| formula | symmetry | method | remark | mixing energy relative to InAlN2 and InAlAs2 in the P3m1 structure [meV atom⁻¹] |
|---|---|---|---|---|
| InAlAsN | P3m1 | LDA | doubtful: it includes the strain energy of another functional's geometry | 367.7 |